Simulation summary

According to a learned potential, harmonic, on a structure that the potential relaxed and DFT didn't, C4 Sc3 (space group I4/m) has a lowest optical phonon at Γ (negative if imaginary) by a learned potential of 121 cm⁻¹, a highest phonon at Γ without the LO shift by a learned potential of 1677 cm⁻¹, a lowest phonon among the waves that double the cell (negative if imaginary) by a learned potential of -19 cm⁻¹, a most imaginary phonon (negative, or 0 if there is none) by a learned potential of -19 cm⁻¹ and a top of the phonon spectrum by a learned potential of 1679 cm⁻¹.
According to HSE06, O10 Po2 Ti3 (space group Pbcn) has an electronic permittivity of 6.34, a lowest optical vibration at Γ of 29 cm⁻¹ and a highest vibration at Γ, with the longitudinal shift of 874 cm⁻¹.
At the r²SCAN level, Cs2 Hg3 Si1 Te6 (space group C2/c) shows a formation energy of -0.5 eV/atom.
According to r²SCAN, a (312)-oriented surface of Co1 S5 Zn4 (space group I-4) has a surface energy of 0.6 J/m2.
According to r2SCAN+rVV10, Al1 F4 N1 O2 (space group P21/c) has a volume of 11 Å³/atom.
According to r²SCAN, Nb1 O5 P1 (space group Cc) has a formation energy of -2.7 eV/atom.
At the r²SCAN level, Hf1 Mo1 Tc2 (space group Fm-3m) shows a volume of 16 Å³/atom.
At the r²SCAN level, K1 Na1 Pt1 Te1 (space group Pmmn) shows a computed band gap of 0.2 eV.
At the r2SCAN+D4 level, a (010)-oriented surface of As4 Bi4 O11 S1 (space group P-1) shows a surface energy of 0.3 J/m2.
At the r²SCAN level, Bi2 Rh3 S2 (space group R-3m) (remark: the magnetic order is undecided) shows a net magnetic moment of 0.0 μB/atom.
According to r2SCAN+rVV10, Cd2ZnBeS4 (space group I-4) has a density of 4.36 g/cm³, an energy above competing phases of 20 meV/atom and a cohesive energy of 3.49 eV/atom.
At the r²SCAN level, Hf1 N16 Sc6 Ta1 Zr6 (space group R-3m) shows a width of the hyperbolic range of photon energy of 0.00 eV, a chroma C* of 21, a lightness L* of 48, a redness a* of -1, a yellowness b* of -20 and a least plasma energy over polarisations of 3.75 eV.
According to r2SCAN with the gap of VASP's r2SCAN+rVV10, with independent particles, Ag3 Ge5 P6 (space group I-43m) (gap: own, wavelength: 365, period: 100, width: 30, height: 150) has a film's refractive index n at 365 nm of 3.93 and a film's extinction coefficient k at 365 nm of 2.64.
According to r²SCAN, Al2 Ge1 O5 (space group Pnma) has a density of 3.91 g/cm³, an energy above competing phases of 31 meV/atom and a cohesive energy of 5.89 eV/atom.
At the r²SCAN level, C2 N5 Nb2 Ta1 Ti4 (space group R-3m) shows a volume of 10 Å³/atom.
According to r²SCAN, the (010) surface of Zn4Ga2As3I5 (space group Pmm2) has a surface energy of 0.1 J/m2.
According to r²SCAN, a (210)-oriented surface of Ag1 Nb1 O3 (space group Pmc21) has an ionization energy of 6.5 eV.
According to r²SCAN, LiBi2VO6 (space group R3) has a shear modulus of 25 GPa and a Young's modulus of 65 GPa.
At the r²SCAN level, Cu1 Sc1 Sn1 (space group F-43m) shows a formation energy of -0.6 eV/atom.
When LaIr2 (Fd-3m) is measured, the band gap is 0 eV (a metal, no gap). At the r²SCAN level, cubic Laves phase LaIr2 shows a computed band gap of 0.0 eV.
At the HSE06 level, H6 Ru2 Sr1 (space group Fd-3m) shows a computed band gap of 1.9 eV.
According to r²SCAN, Au1 Ca2 Cu9 (space group Imm2) has a formation energy of -0.2 eV/atom.
According to optB86b-vdW, BiZn(OH)Te2·3H2O (space group Cm) has a density of 4.47 g/cm³ and an energy above competing phases of 49 meV/atom.
According to r2SCAN+rVV10, Sc3GeTe2 (space group Immm) has a shear modulus of 46 GPa and a Young's modulus of 114 GPa.
At the r²SCAN level, Mg4 Y1 Zr3 (space group Im-3m) shows a formation energy of 0.1 eV/atom.
At the r2SCAN+rVV10 level, Ac1 K1 S2 (space group R-3m) shows a bulk modulus of 38 GPa.
According to r²SCAN, Sr2Nd4Y2Bi4O6Te (space group I4/mmm) has a bulk modulus of 61 GPa.
At the Boltzmann equation in r2SCAN+U level, CrGeAsO6 (space group P42nm) (temperature: 300) shows a mean width of the phonons, as a share of their frequency, at 300 K by the Boltzmann equation in r2SCAN+U of 0.73 % and a share of the lattice thermal conductivity that is tunnelling between modes at 300 K by the Boltzmann equation in r2SCAN+U of 1.29 %.
According to r2SCAN+rVV10, Ca1 Cd3 O4 (space group Pm-3m) has a net magnetic moment of 0.0 μB/atom.
At the r²SCAN level, a (11-20)-oriented surface of rhombohedral perovskite LaCoO3 (spin polarisation off) shows a surface energy of 1.5 J/m2.
According to r2SCAN+U, Bi1 Mn1 O4 Pb1 (space group P21/c) has a formation energy of -1.6 eV/atom.
At the r²SCAN level, a (100)-oriented surface of Bi1 In1 Pb2 (space group I4/mmm) shows a work function of 3.9 eV.